First-principles data

1. RbKBr₂ [Fm3̄m]: DD-RSH-CAM calculated smallest direct gap 7.289 eV
2. ZrTiHfS₆ [Cm]: DD-r2SCANH calculated smallest direct gap 1.317 eV